Compound  Symmetry  Case  Method  Result
HfPtS₃Te  P3m1  uniaxial strain ε = +3% along [0001]  TPSS  onset energy of strong light absorption (abs. coeff. 10/μm) 1.335 eV; power reflection coefficient at 589 nm 36.62 %; real refractive index (589 nm) 3.507; k at 589 nm 1.348; real refractive index (193 nm) 1.920; k at 193 nm 2.047
V₂Nb₂CN  P3m1  -  vdW-DF-C09  DOS near EF (about ±0.2 eV) 0.474 states/eV per atom
InSnAs  I4mm  -  hybrid DFT (HSE06)  theoretical electronic band gap 0.0 eV
NiAs-type titanium monoselenide  -  3 GPa  DFT (LDA)  DOS near EF (about ±0.2 eV) 0.521 states/eV per atom; ⟨vF⟩ 2.550 10⁵ m/s
HfRhIn₅  P4/mmm  2 GPa  DFT-PBEsol  theoretical electronic band gap 0.0 eV
CsHg₂InTe₄  I222  -  DFT-PBEsol  frequency of the lowest Γ-point optical mode (negative values denote imaginary frequencies) 15.41 cm⁻¹
Y6In3O2  I4/mmm  -  hybrid DFT (HSE06)  heat of formation -1.4 eV atom⁻¹
CdGe₃C₂  P3m1  -  PET-OMat-S (machine-learned potential)  volume 17 A^3/atom
MoTlOF₂  P4/mmm  ordered variant in Pmmm  DFT-PBEsol  volume 14 A^3/atom
Co₃Cu₇  C2/m  -  PET-OMat-S (machine-learned potential)  heat of formation 0.2 eV atom⁻¹
TaMo₂  Fd-3m  -  HLE17  DOS near EF (about ±0.2 eV) 1.246 states/eV per atom
ordered Mg₀.₅Zn₀.₅Ag  P4/mmm  -  DFT-PBEsol  heat of formation -0.2 eV atom⁻¹